| formula | symmetry | theory | valence-band spin splitting [meV] | k-linear spin-splitting coefficient of the valence band [eV Å] | conduction-electron spin splitting [meV] | conduction-band spin-splitting coefficient α [eV Å] |
|---|---|---|---|---|---|---|
| CsRb2I2Br | I4/mmm | r2SCAN+SOC | 0.00 | 0.00 | 0.00 | 0.00 |